{"compound": "Ca3TiO5", "space_group": "P4/mmm, No. 123", "method": "HSE", "computed lowest direct bandgap [eV]": 3.78}
{"compound": "CsAc3Sb2S2", "space_group": "R-3m, No. 166", "method": "HSE", "computed lowest direct bandgap [eV]": 1.29, "bandgap calculated with spin–orbit coupling (SOC) [eV]": 0.60}
{"compound": "Zn2GaSbN4", "space_group": "P-3m1", "method": "HSE", "computed lowest direct bandgap [eV]": 1.20}
{"compound": "SiC (silicon carbide)", "space_group": "P42/mnm, No. 136", "method": "HSE", "computed lowest direct bandgap [eV]": 3.83, "ρ [g cm⁻³]": 3.11, "energy relative to competing phases [meV atom⁻¹]": 88, "experimental value": "SiC (6H, P63mc): density 3.22 g/cm³ (ceramic, commercial pressure-densified, proprietary additives); SiC (cubic, F-43m): smallest direct gap 6.0 eV (300 K)"}
{"compound": "Cs3MgI5", "space_group": "I4/mcm, No. 140", "method": "HSE", "computed lowest direct bandgap [eV]": 4.65}
{"compound": "SrPb2V2O8", "space_group": "R-3m", "method": "HSE", "computed lowest direct bandgap [eV]": 4.59, "bandgap calculated with spin–orbit coupling (SOC) [eV]": 4.14}
{"compound": "GaB2N3", "space_group": "Cmc21, No. 36", "method": "HSE", "computed lowest direct bandgap [eV]": 6.65, "bandgap calculated with spin–orbit coupling (SOC) [eV]": 6.55, "ρ [g cm⁻³]": 5.04, "energy relative to competing phases [meV atom⁻¹]": 204}
{"compound": "Cs2Ba2SrO4", "space_group": "R3m, No. 160", "method": "HSE", "computed lowest direct bandgap [eV]": 2.86, "bandgap calculated with spin–orbit coupling (SOC) [eV]": 2.46}